Computed values

According to HISS, SiO$_2$/Si(001) interface with a nearby oxygen vacancy (0.0 Å into the Si from interface 1, total charge 0, reaction: Si-Si + HF → Si-F + H-Si) (remark: one path at one site in one model; an end point may not be fully relaxed; more than one step, with one saddle converged; not checked against measurements) has a TS energy referenced to the separated reactants, neutral site and gas-phase HF of 1.69 eV.

According to DFT-r2SCAN, model 2 of the a-SiO$_2$/a-InGaZnO$_4$ interface with a nearby oxygen vacancy (1.8 Å into the amorphous SiO2 from interface 1, total charge 0, reaction: Si-Si + HF → Si-F + H-Si) (remark: one path at one site in one model; may include a change elsewhere in the stack; not checked against measurements) has a TS energy referenced to the separated reactants, neutral site and gas-phase HF of 0.68 eV and an E$_{FS}$ − E(site⁰) − E(HF, gas) of -3.17 eV.